- CdZnSe2 in R3m, +4.5% biaxial strain in the (0001) plane: PBEsol out-of-plane strain normal to (0001) -3.312 %
- RuAsN in Pmn21, No. 31: PBEsol average volume per atom 12.3 Å³ per atom